Ba$_{2}$CdZn (space group Fm$\bar{3}$m, no. 225) / r2SCAN+rVV10 / atomic volume 35 Å³/atom
BaMg$_{2}$P$_{2}$ (space group P$\bar{3}$m1, no. 164) / DD-r2SCANH with spin-orbit coupling / DD-r2SCANH minimum direct gap minus fundamental gap 0.66 eV
LiAcSb$_{2}$Se (space group P4/nmm, no. 129) / r2SCAN+rVV10 / ΔH$_{f}$ -1.2 eV atom⁻¹
Sr$_{2}$AcGa$_{2}$N$_{3}$ (space group I4/mmm, no. 139) / r²SCAN / atomic volume 19 Å³/atom